First-principles data

[r²SCAN] AlHfVO6 (space group P212121): crystal density = 6.62 g/cc, energy above the convex hull of competing phases = 68 meV/atom, cohesive energy Ec = 6.62 eV atom⁻¹
[r²SCAN] platinum technetium oxide Pt2TcO6 (space group P-31m): crystal density = 10.06 g/cc, energy above the convex hull of competing phases = 81 meV/atom, cohesive energy Ec = 4.75 eV atom⁻¹
[r²SCAN] Y3Rh2Ge (space group Cmcm): mean atomic volume = 22 A^3/atom
[r²SCAN] (10-10)-oriented Mg19SiN10S2 surface (space group P63/mmc): E_vac − EF = 3.4 eV